reaction Ru(PhEt)(chd)* + O* → Ru(cyclo[CH2CHCHCHCHCH])(PhEt)* + OH* on Ru(0001) precovered with 5.0 O per nm², 1.59 nm² cell, PhEt: ethylbenzene, chd: 1,3-cyclohexadiene / RPBE//rev-vdW-DF2 / reaction barrier referenced to the separately adsorbed reactants 1.79 eV